Calculated properties

Formula; Case; Method; Remark; Result
amorphous phase of In-Ga-Zn-O with 2:1:3 cation stoichiometry; O atom (bonded to 2 In and 1 Ga at 1.84 to 2.31 Å), defect-free, quenched sample 6; r²SCAN with semicore states; "such values missed their lab check; a learned potential made the glass; the sign means little, as η is near 1"; quadrupole coupling C_Q of ¹⁷O -4.92 MHz
Si-I; indium-gold pair (In_Si–Au_Si), charge -1, spin 1/2, about Cs symmetry, nucleus: Si with 4 Si at 2.35 to 2.37 Å, 2.36 Å from the atom with the most spin, mean of 2 alike; DFT-HSE06; -; "net spin on the atom (in its Voronoi cell) 0.036 electrons; net s spin on the atom (in its PAW sphere) 0.002 electrons; net p spin on the atom (in its PAW sphere) 0.009 electrons; net d spin on the atom (in its PAW sphere) 0.003 electrons"
hexagonal GaN; zinc-cadmium pair (Zn_Ga–Cd_Ga), charge 0, spin 1, about C1 symmetry, nucleus: Ga with 4 N at 1.90 to 1.95 Å, 3.36 Å from the atom with the most spin; PBEsol on HSE06 geometries; the isotropic part lacks core polarization; "isotropic ⁶⁹Ga hyperfine coupling a -22.8 MHz; axial ⁶⁹Ga hyperfine coupling b (A∥ = a + 2b) 0.31 MHz"
monoclinic ZrO2; zirconium-site tungsten, charge +1, spin 1/2, about C1 symmetry, nucleus: Zr with 7 O at 2.04 to 2.27 Å, 3.33 Å from the atom with the most spin; DFT-HSE06; -; "net spin on the atom (in its Voronoi cell) 0.001 electrons; net s spin on the atom (in its PAW sphere) 0.001 electrons; net d spin on the atom (in its PAW sphere) 0.001 electrons"